Simulation summary

Formula & Case & Theory & Remark & C_Q(¹¹⁵In) [MHz] \\
\hline
amorphous InGaZnO4 (cooled at 270 K/ps) & In atom (bonded to 6 O at 2.09 to 2.36 Å), defect-free, quenched sample 7 & LAK on r2SCAN geometries & such values missed their lab check, which had only other elements; a learned potential made the glass & 108 \\